amorphous phase of In-Ga-Zn-O with 2:3:1 cation stoichiometry, In atom (bonded to 4 O; to 5 O without the defect; 2.45 Å from the defect) at an O vacancy holding one H (charge +1; as H on metal; the missing O was bonded to 3 In and 1 Ga; nearest metals In at 2.3 Å, In at 2.4 Å, Ga at 2.4 Å, In at 2.5 Å and Ga at 2.8 Å) by HSE06 on r2SCAN geometries (remark: such values missed their lab check, which had only other elements; a learned potential made the glass; the sign means little, as η is near 1) → nuclear quadrupole interaction constant C_Q(¹¹⁵In) -82 MHz
amorphous In-Zn mixed oxide with a molar In-to-Zn ratio of 2:1, In atom (bonded to 6 O; 3.02 Å from the defect) at interstitial H (charge +1; as a hydroxyl; nearest metals In at 2.6 Å, In at 2.7 Å, In at 2.8 Å, In at 2.9 Å and In at 3.0 Å) by r2SCAN meta-GGA (remark: such values missed their lab check, which had only other elements; a learned potential made the glass) → nuclear quadrupole interaction constant C_Q(¹¹⁵In) 130 MHz, quadrupolar asymmetry 0.69
amorphous In-Ga mixed oxide with a molar In-to-Ga ratio of 2:1, In atom (bonded to 6 O; to 5 O without the defect; 2.70 Å from the defect) at interstitial H (charge +1; as a hydroxyl; nearest metals Ga at 2.4 Å, In at 2.6 Å, Ga at 2.7 Å, In at 2.7 Å and Ga at 2.8 Å) by LAK on r2SCAN geometries (remark: such values missed their lab check, which had only other elements; a learned potential made the glass) → nuclear quadrupole interaction constant C_Q(¹¹⁵In) 300 MHz
amorphous In-Ga oxide (In:Ga = 1:2), In atom (bonded to 5 O; 2.44 Å from the defect) at interstitial H (charge +1; as a hydroxyl; nearest metals Ga at 2.3 Å, In at 2.4 Å, In at 2.6 Å, Ga at 2.7 Å and In at 2.9 Å) by r2SCAN meta-GGA (remark: such values missed their lab check, which had only other elements; a learned potential made the glass) → nuclear quadrupole interaction constant C_Q(¹¹⁵In) -186 MHz, quadrupolar asymmetry 0.81
amorphous phase of In-Ga-Zn-O with 10:1:1 cation stoichiometry, In atom (bonded to 5 O; 3.03 Å from the defect) at an O vacancy holding two H (charge 0; as two H on metals; the missing O was bonded to 3 In and 1 Ga; nearest metals Ga at 1.8 Å, In at 2.3 Å, In at 2.4 Å, In at 2.5 Å and In at 3.6 Å) by HSE06 on r2SCAN geometries (remark: such values missed their lab check, which had only other elements; a learned potential made the glass; includes a lasting rearrangement of the glass) → nuclear quadrupole interaction constant C_Q(¹¹⁵In) 212 MHz
amorphous phase of In-Ga-Zn-O with 1:1:2 cation stoichiometry, In atom (bonded to 5 O; 3.56 Å from the defect) at interstitial H (charge -1; as a hydroxyl; nearest metals Zn at 2.2 Å, In at 2.4 Å, Zn at 2.4 Å, Zn at 2.7 Å and Zn at 3.0 Å) by LAK on r2SCAN geometries (remark: such values missed their lab check, which had only other elements; a learned potential made the glass; it may ionize in a larger cell; metals trap two of the electrons, and in HSE06 such forms are almost never as stable as charge +1) → nuclear quadrupole interaction constant C_Q(¹¹⁵In) -167 MHz
amorphous In-Zn oxide (In:Zn = 5:1), In atom (bonded to 6 O at 2.03 to 2.52 Å), defect-free, quenched sample 6 by r2SCAN with semicore states (remark: such values missed their lab check, which had only other elements; a learned potential made the glass) → nuclear quadrupole interaction constant C_Q(¹¹⁵In) -181 MHz
amorphous In-Ga mixed oxide with a molar In-to-Ga ratio of 1:1, In atom (bonded to 5 O at 2.04 to 2.24 Å), defect-free, quenched sample 6 by r2SCAN with semicore states (remark: such values missed their lab check, which had only other elements; a learned potential made the glass) → nuclear quadrupole interaction constant C_Q(¹¹⁵In) 338 MHz
amorphous phase of In-Ga-Zn-O with 3:2:1 cation stoichiometry, In atom (bonded to 5 O; 3.73 Å from the defect) at an O vacancy (charge +2; the missing O was bonded to 2 In, 1 Ga and 1 Zn; nearest metals In at 2.4 Å, In at 2.5 Å, Ga at 2.6 Å, Zn at 2.9 Å and Zn at 3.0 Å) by r2SCAN meta-GGA (remark: such values missed their lab check, which had only other elements; a learned potential made the glass) → nuclear quadrupole interaction constant C_Q(¹¹⁵In) 210 MHz, quadrupolar asymmetry 0.82
amorphous phase of In-Ga-Zn-O with 3:1:1 cation stoichiometry, In atom (with a share of the trapped electrons; neighbours O at 2.13, 2.19, 2.21 and 2.24 Å; nearest metal In at 2.80 Å; 3.03 Å from the defect) at interstitial H (charge -1; as a hydroxyl; nearest metals Zn at 2.3 Å, In at 2.4 Å, In at 2.5 Å, In at 3.0 Å and In at 3.2 Å) by HSE06 on r2SCAN geometries (remark: such values missed their lab check, which had only other elements; a learned potential made the glass; it may ionize in a larger cell; metals trap two of the electrons, and in HSE06 such forms are almost never as stable as charge +1) → nuclear quadrupole interaction constant C_Q(¹¹⁵In) 296 MHz, quadrupolar asymmetry 0.23
amorphous In-Zn oxide (In:Zn = 1:1), In atom (bonded to 5 O; 2.57 Å from the defect) at interstitial H (charge +1; as a hydroxyl; nearest metals In at 2.6 Å, In at 2.7 Å, In at 2.8 Å, Zn at 3.0 Å and In at 3.1 Å) by HSE06 on r2SCAN geometries (remark: such values missed their lab check, which had only other elements; a learned potential made the glass) → nuclear quadrupole interaction constant C_Q(¹¹⁵In) 325 MHz
amorphous In-Ga oxide (In:Ga = 3:1), In atom (bonded to 5 O; 3.48 Å from the defect) at an O vacancy (charge +2; the missing O was bonded to 2 In and 1 Ga; nearest metals In at 2.3 Å, Ga at 2.3 Å, In at 2.4 Å, Ga at 3.2 Å and In at 3.4 Å) by r2SCAN meta-GGA (remark: such values missed their lab check, which had only other elements; a learned potential made the glass; includes a lasting rearrangement of the glass) → nuclear quadrupole interaction constant C_Q(¹¹⁵In) -143 MHz, quadrupolar asymmetry 0.68
amorphous In$_{2}$O$_{3}$ (a-In$_{2}$O$_{3}$), In atom (bonded to 5 O at 2.00 to 2.26 Å), defect-free, quenched sample 6 by r2SCAN with semicore states (remark: such values missed their lab check, which had only other elements; a learned potential made the glass) → nuclear quadrupole interaction constant C_Q(¹¹⁵In) 234 MHz